Compound & Symmetry & Case & Functional & Remark & net magnetic moment μ [μ_B/atom] \\
\hline
NdGeSi & Cmcm, #63 & - & DFT (PBEsol) & - & 1.1 \\
VCd3 & Pm-3m & - & DFT (PBEsol) & not the ground state; doubtful: the cells may be in different spin or electronic states, so their differences needn't come from the stated change & 0.5 \\
NiVO4 & C2/m & +1.5% uniaxial strain along [010] & r2SCAN+rVV10 & - & 0.2 \\
DyNaO₂ & R-3m, #166 & - & DFT (PBEsol) & - & 1.2 \\
MnIrO4 & P2/m & +2% biaxial strain in the (100) plane & DFT-LDA & - & 0.4 \\
Au₇Mn & I4/mmm, #139 & - & hybrid DFT (HSE06) & - & 0.0 \\
Cu₂Fe & Fmmm, #69 & under biaxial strain of +0.75% in the (001) plane & DFT (r2SCAN) & not the ground state & 0.0 \\
Sn₂FeBa₃O₉ & P-3m1, #164 & - & LDA (VWN) & - & 0.3 \\
Ag5Co2S4Br & I4mm & on the lattice of Na5Co2S4Br & hybrid DFT (HSE06) & - & 0.0 \\
AmOCl & P4/nmm & +0.75% uniaxial strain along [110] & mBEEF & - & 2.0 \\
HgMn6Te7 & I-4m2 & - & LAK & - & 2.1 \\
Al₅Co & P-3m1, #164 & - & WC & - & 0.1 \\
gamma-manganese dioxide & C2/m, #12 & - & MS0 & not the ground state & 1.0 \\
CdMnS₂ & P-4m2, #115 & at the lattice parameters of MnCoS₂ & LDA (VWN) & - & 0.9 \\
CoCaSb₂ & P4/nmm, #129 & external pressure of 4 GPa & DFT (r2SCAN) & - & 0.2 \\
PtRuCa₂O₆ & C2/m, #12 & - & hybrid DFT (HSE06) & - & 0.2 \\